MoO2I2 adsorbed on Mo(110) precovered with 14.3 Al per nm², 1.12 nm² cell
functional: optB88-vdW//rev-vdW-DF2
remark: the same calculation in rev-vdW-DF2 missed its lab check on clean surfaces; it may split as it lands
surface binding energy of the adsorbate, Eb (negative if bound): -4.33 eV
shift in adsorption energy vs. the clean surface (positive if weaker): 1.81 eV

CH2 on α-cristobalite SiO2(101) with 2.4 trimethylsiloxy and 2.4 OH groups per nm², molecularly adsorbed at 0.61 per nm²
functional: rev-vdW-DF2//r2SCAN+rVV10
remark: not checked against measurements; distant slab atoms move, so it may depend on the cell's size; one of several forms of this termination; at best metastable, as a reacted form is lower in r2SCAN+rVV10
adsorption energy, negative when adsorption is favourable: -0.26 eV

Pt(MeCp)Me3 adsorbed on bare wurtzite ZnO(10-10), coverage 0.75 per nm², intact
functional: HSE06-D3//r2SCAN+rVV10
remark: not checked against measurements; partly dissociated, with a bond stretched by over 18%
adsorption energy, negative when adsorption is favourable: -1.41 eV

acetylacetone (enol) adsorbed on 4H-SiC(000-1), with one H on each top C atom, molecularly adsorbed at 1.02 per nm²
functional: HSE06-D3//r2SCAN+rVV10
remark: not checked against measurements
adsorption energy, negative when adsorption is favourable: -0.59 eV

ClF3 adsorbed on a free monolayer of WSe2, coverage 0.66 per nm², intact
functional: rev-vdW-DF2//r2SCAN+rVV10
remark: not checked against measurements
adsorption energy, negative when adsorption is favourable: -0.48 eV

Ti(C6H6)2 adsorbed on the C6H6-precovered, Si-terminated C54-TiSi2(111) surface (1.7 C6H6/nm²), simulation cell of 1.82 nm² in the surface plane
functional: optB88-vdW//rev-vdW-DF2
remark: the same calculation in rev-vdW-DF2 missed its lab check on clean surfaces
surface binding energy of the adsorbate, Eb (negative if bound): -1.48 eV

Ru(CH2CHCHCH2)(CO)3 adsorbed on CH2CHCHCH2-precovered Ru(0001) with 1.9 CH2CHCHCH2 per nm², simulation cell of 1.59 nm² in the surface plane
functional: optB88-vdW//rev-vdW-DF2
remark: the same calculation in rev-vdW-DF2 missed its lab check on clean surfaces; a ligand is bound by another atom than usual
surface binding energy of the adsorbate, Eb (negative if bound): -3.89 eV
shift in adsorption energy vs. the clean surface (positive if weaker): 0.11 eV

Al/Co-terminated CoAl(110) precovered with 6.6 CO per nm², with a further CO adsorbed, simulation cell of 0.91 nm² in the surface plane
functional: rev-vdW-DF2
remark: this method missed its lab check on clean surfaces
surface binding energy of the adsorbate, Eb (negative if bound): -1.71 eV
shift in adsorption energy vs. the clean surface (positive if weaker): 0.58 eV